Simulation summary

- O-transfer channel of the gas-phase Ir(CH2CHCH2)(CO)2 + N2O reaction leading to IrO(CH2CHCH2)(CO)2 + N2: ωB97X-D3(BJ) atomic charge of Ir in the first reactant from Hirshfeld population analysis 0.00 e, length of the reacting N–O bond in the second reactant 1.18 angstrom, N–O Mayer bond order in the second reactant (reacting bond) 1.74, Hirshfeld partial charge on N at the reaction site of the second reactant 0.22 e